orthorhombic V5O4(BO3)2 (space group #18) by r2SCAN+U => bulk over shear modulus 2.43, longitudinal sound speed 7.45 km/s, transverse sound speed 3.84 km/s, mean sound speed 4.30 km/s, Debye temperature 591 K, minimum lattice thermal conductivity 1.8 W/(m K)